DFT results

According to r2SCAN, tetragonal (P42/nmc) ZrO2 with Ga on 12.5% of the cation sites and compensating vacancies on 3.12% of the O sites (clamped to the polar phase's (111) plane at -2% biaxial strain, in its own lowest orientation, one quasi-random Zr28Ga4O62 cell) (remark: the same calculation in r2SCAN+rVV10 missed its lab check; the monoclinic phase is strongly distorted; the tetragonal cell is distorted, and is tetragonal only on average) has an energy relative to the monoclinic film of -41.6 meV per formula unit.
At the LDA level, t-ZrO<sub>2</sub>:La (P42/nmc) with 12.5% La on the cation sublattice and 3.12% charge-compensating V_O on the O sublattice (polar-phase (001) in-plane lattice, ε<sub>∥</sub> = -2%, this phase in its lowest-energy epitaxial orientation, single quasirandom Zr<sub>28</sub>La<sub>4</sub>O<sub>62</sub> supercell) (remark: the same calculation in r2SCAN+rVV10 missed its lab check) shows an energy relative to the monoclinic film of -99.4 meV per formula unit.